a freestanding GaN thin film with (10-10) orientation and 6 cation layers derived from the wurtzite structure (P63mc) (3 adsorbed H$_2$O per face in a 2×1 cell (33 Å²)) was studied in LDA on r²SCAN+rVV10 geometries (remark: not checked against measurements), where its energy relative to the bulk wurtzite (P63mc) phase and free H2O at 0 K equals -199.1 meV per cation.